orthorhombic Co1 Ga1 Y1 (101) [#62] by DFT-r2SCAN → surface energy per unit area 1.15 J/m²
tetragonal Cl4 Li2 Mg1 (110) [#91] by r2SCAN+rVV10 → surface energy per unit area 0.33 J/m²